First-principles data

| Compound | System | Theory | Remark | Result |
|---|---|---|---|---|
| Si0.5Ge0.5(100)-(2×1), with one H on each dimer atom | etch step (*Si)2(*SiH)Ge(OH) + H2O(g) + H2O(g) → (*Si)(*SiH)Ge(OH)2 + *SiH + H2O(g) (H2O breaking the Ge-Si back bond, with a second H2O as the proton's relay), at the Ge that starts bonded to O at 1.81, Si at 2.40, Si at 2.41 and Si at 2.46 Å, whose 2.41 Å bond breaks, 1.22 nm² cell | transition-state theory on r2SCAN+rVV10 | this method missed its lab check on barriers; one random arrangement of the alloy | log10 k (k in s⁻¹, reaction from the adsorbed state, 25 °C) -20.1; log10 k (k in s⁻¹, reaction from the adsorbed state, 250 °C) -6.6; log10 k (k in s⁻¹, reaction from the adsorbed state, 600 °C) 0.6 |
| amorphous SiO2 (4.1 OH/nm²) | etch step (*O)3SiF + HF(g) + H2O(g) → (*O)2SiF2 + *OH + H2O(g) (HF breaking the Si-O back bond, with H2O as the proton's relay), site with one Si atom initially bonded to one F (1.58 Å) and three O (1.60, 1.61, 1.63 Å), 1.45 nm² surface cell | transition-state theory on ωB97M-V//r2SCAN+rVV10 | r2SCAN+rVV10 missed its lab check on barriers; one patch of a glass that a learned potential made; one site of one small amorphous model; the reference surface relaxed to a lower form; the surface is metastable, as it has a lower form | log10 of the surface reaction rate constant in s⁻¹ at 25 °C, from the adsorbed state -4.0; log10 of the surface reaction rate constant in s⁻¹ at 250 °C, from the adsorbed state 2.5; log10 of the surface reaction rate constant in s⁻¹ at 600 °C, from the adsorbed state 5.9 |
| one-OH-one-H-per-dimer Si(100)-(2×1) with all OH on the same side of the row | etch step (*Si)2(*SiH)Si(OH) + HF(g) + H2O(g) → (*Si)(*SiH)SiF(OH) + *SiH + H2O(g) (HF breaking the Si-Si back bond, with H2O as the proton's relay), 1.18 nm² supercell | transition-state theory on HSE06-D3(BJ)//r2SCAN+rVV10 with a CCSD(T) cluster correction | r2SCAN+rVV10 missed its lab check on barriers; a higher saddle may lie on the way | log10 of the surface reaction rate constant in s⁻¹ at 25 °C, from the adsorbed state -20.9; log10 of the surface reaction rate constant in s⁻¹ at 250 °C, from the adsorbed state -6.6; log10 of the surface reaction rate constant in s⁻¹ at 600 °C, from the adsorbed state 1.0 |